Computed values

wurtzite InAs (P63mc), (10-10) surface, 7.4 Å film / r2SCAN / ionization energy: 5.14 eV; vs expt.: InAs (F-43m): ionisation energy = 5.31 eV (photothreshold)
trigonal platinum(IV) sulfide (#164), two-dimensional crystal, 4-layer / rVV10 / ionization energy: 5.47 eV